PET-OMAD-S (machine-learned potential) gives a two-dimensional (2D) nanosheet of NbSSe a frequency of the lowest Γ-point optical mode (negative values denote imaginary frequencies) of 158.1 cm^-1.
MACE-MPA-0 (machine-learned potential) gives Y2InGaO6 (space group P-6m2) a frequency of the lowest Γ-point optical mode (negative values denote imaginary frequencies) of 42.45 cm^-1.
SevenNet-0 (machine-learned potential) predicts that CMnNb (space group Pnc2) has a frequency of the lowest Γ-point optical mode (negative values denote imaginary frequencies) of -45.75 cm^-1.
PBE gives beta-lead(IV) oxide a frequency of the lowest Γ-point optical mode (negative values denote imaginary frequencies) of 38.66 cm^-1.